Sr₃Bi₄ (Cmcm, no. 63), (113) face by r2SCAN -> E_surf 0.41 J/m²
wolframite indium niobate by an optimally tuned hybrid with spin-orbit coupling -> computed band gap 5.23 eV
Rh₁₆TaW₇O₄₈ (Fmmm, no. 69) by r2SCAN -> net magnetization 0.00 Bohr magnetons per atom
Co₂Sn₃Te₃ (R-3, no. 148) by r2SCAN -> net magnetization 0.00 Bohr magnetons per atom